Ca3Zn8In3 (C2/m), Cd substituting for In (8-fold site), 1 in 6 by DFT-LDA => DOS near E$_{F}$ (about ±0.4 eV) 0.397 states/eV per atom
Ca$_{3}$Cu$_{2}$O$_{4}$Br$_{2}$ (I4/mmm, tetragonal) by r²SCAN+D3(BJ)-ATM => DOS near E$_{F}$ (about ±0.4 eV) 0.141 states/eV per atom
TiRh4Zn2Ge (P4/mmm) by r2SCAN meta-GGA => DOS near E$_{F}$ (about ±0.4 eV) 0.317 states/eV per atom
Pd4Sn (Fdd2), neutral Pd vacancy (12-fold site), 30-atom cell by r2SCAN meta-GGA => DOS near E$_{F}$ (about ±0.4 eV) 0.531 states/eV per atom
Ca$_{2}$NiC$_{2}$ (P$\bar{3}$m1, trigonal) by DFT (PBEsol) => DOS near E$_{F}$ (about ±0.4 eV) 0.505 states/eV per atom
Zr$_{2}$N (P$\bar{3}$m1, trigonal) by HSE06 hybrid DFT => DOS near E$_{F}$ (about ±0.4 eV) 0.606 states/eV per atom
RhPt (I41/amd) by r2SCAN meta-GGA => DOS near E$_{F}$ (about ±0.4 eV) 1.540 states/eV per atom
Ge$_{2}$MnSe$_{4}$ (R$\bar{3}$m, rhombohedral), Al dopant on a Mn site (Al$_{Mn}$), 1 in 4 by r²SCAN+rVV10 => DOS near E$_{F}$ (about ±0.4 eV) 0.305 states/eV per atom, spin polarization P close to the Fermi level 34.27 %, total magnetic moment per cell 10.37 μB, maximum site-projected spin moment 3.862 μB
L12 TiIr$_{3}$, La dopant on a Ti site (La$_{Ti}$), 1 in 8 by OFR2 => DOS near E$_{F}$ (about ±0.4 eV) 0.767 states/eV per atom
ordered Hf$_{0.5}$Zr$_{0.5}$Ir$_{3}$ (P4/mmm, tetragonal), vanadium dopant on a Zr site, 1 in 4 by r2SCAN meta-GGA => DOS near E$_{F}$ (about ±0.4 eV) 0.659 states/eV per atom
Ca3PdAg2 (P4/mmm), Au substituting for Pd, 1 in 4 by AM05 => DOS near E$_{F}$ (about ±0.4 eV) 0.573 states/eV per atom
Pd$_{2}$SbTe$_{3}$ (P$\bar{3}$, trigonal) by HSE06 hybrid DFT => DOS near E$_{F}$ (about ±0.4 eV) 0.388 states/eV per atom